First-principles data

Zn4STe3 (space group No. 156) | PET-MAD-S 1.6 (machine-learned potential) (remark: without LO-TO splitting) | highest phonon wavenumber at q = 0 (without LO–TO splitting): 300 1/cm
GaAl3InCuO8 (space group No. 160), (0001)-plane biaxial strain: -1.5% | r2SCAN (remark: without LO-TO splitting) | highest phonon wavenumber at q = 0 (without LO–TO splitting): 800 1/cm
Mg2YIr2 (space group I4/mmm) | MACE-MPA-0 (machine-learned potential) (remark: without LO-TO splitting) | highest phonon wavenumber at q = 0 (without LO–TO splitting): 345 1/cm
Au2SiSb (space group No. 160) | MACE-MPA-0 (machine-learned potential) (remark: without LO-TO splitting) | highest phonon wavenumber at q = 0 (without LO–TO splitting): 179 1/cm
Zn5S2Se2Te (space group No. 160), (10-10)-plane biaxial strain: +3% | Stillinger-Weber (force field) (remark: without LO-TO splitting) | highest phonon wavenumber at q = 0 (without LO–TO splitting): 418 1/cm
GaIrZr4 (space group No. 97) | HSE06 (remark: without LO-TO splitting) | highest phonon wavenumber at q = 0 (without LO–TO splitting): 243 1/cm
In2HgSrGe (space group No. 107), (110)-plane biaxial strain: -1.6% | PBEsol (remark: without LO-TO splitting) | highest phonon wavenumber at q = 0 (without LO–TO splitting): 198 1/cm
CsNaIn2Si2 (space group P4mm) | PET-MAD-S 1.6 (machine-learned potential) (remark: without LO-TO splitting) | highest phonon wavenumber at q = 0 (without LO–TO splitting): 263 1/cm